{"compound": "diamond-cubic Ge", "space_group": "Fd-3m", "system": "Te on Ge's site, charge +1, 1 unpaired electron, no free-carrier scattering", "method": "r²SCAN + T-matrix and Boltzmann transport", "remark": "this method missed its lab check on dopants that give free carriers; leaves out scattering by the defect's spin or reorientation; sensitive to a small gap between the defect's levels", "n_defect for a 10% reduction in κL at 300 K [cm^-3]": 1.2e+19, "n_defect for a 50% reduction in κL at 300 K [cm^-3]": 2.1e+20}
{"compound": "ZnInGaO4 (indium gallium zinc oxide)", "space_group": "#160", "system": "substitutional Sr on the Zn site, ordered structure, neutral defect, directionally averaged", "method": "HSE06 (partly with r²SCAN force constants) + T-matrix and Boltzmann transport", "remark": "the same calculation in r2SCAN missed its lab check; the real, disordered material conducts heat much less well", "n_defect for a 10% reduction in κL at 300 K [cm^-3]": 1.4e+19, "n_defect for a 50% reduction in κL at 300 K [cm^-3]": 3.5e+20}
{"compound": "4H-silicon carbide", "system": "substitutional Mn on the C site, 4H, C k site, charge state +1, 2 unpaired electrons, off-site Mn (interstitial–vacancy-like), free-carrier scattering neglected, directionally averaged", "method": "r²SCAN + T-matrix and Boltzmann transport", "remark": "this method missed its lab check on dopants that give free carriers; the defect's scattering is probably a little low; leaves out scattering by the defect's spin or reorientation", "n_defect for a 10% reduction in κL at 300 K [cm^-3]": 2.1e+18, "n_defect for a 50% reduction in κL at 300 K [cm^-3]": 4.3e+19}